Calculated properties

the product complex for the gas-phase protonolysis reaction InHF2 + H2 → InH2F + HF (singlet) was studied in ωB97X-D3(BJ), where its H-F distance (bond that the reaction forms) equals 1.02 Å and its H-F Mayer bond order (bond that the reaction forms) equals 0.70.
Within ωB97X-V, the product complex for the gas-phase protonolysis reaction RuHF4 + H2 → RuH2F3 + HF (quartet) is found to have a H-F distance (bond that the reaction forms) of 0.94 Å and a H-F Mayer bond order (bond that the reaction forms) of 0.90.
Within ωB97X-D3(BJ), the pre-reaction complex of the gas-phase protolysis Al(CH3O)2F + CH3OH → Al(CH3O)3 + HF (singlet) is found to have a H-F distance (bond that the reaction forms) of 3.28 Å and a H-F Mayer bond order (bond that the reaction forms) of 0.00.
Within ωB97X-D3(BJ), the saddle point for the gas-phase SiF4 + HBr → SiBrF3 + HF protonolysis reaction (singlet path) is found to have a H-F distance (forming bond) of 1.14 Å and a H-F Mayer bond order (forming bond) of 0.46.
the pre-reaction complex of the gas-phase protolysis Ir(CH3O)F5 + CH3OH → Ir(CH3O)2F4 + HF (quartet) was studied in ωB97X-D3(BJ), where its H-F distance (bond that the reaction forms) equals 1.06 Å and its H-F Mayer bond order (bond that the reaction forms) equals 0.64.
the saddle point for the gas-phase MoO2F2 + H2O2 → MoO2(OOH)F + HF protonolysis reaction (singlet path) was studied in ωB97X-D3(BJ), where its H-F distance (forming bond) equals 1.17 Å and its H-F Mayer bond order (forming bond) equals 0.46.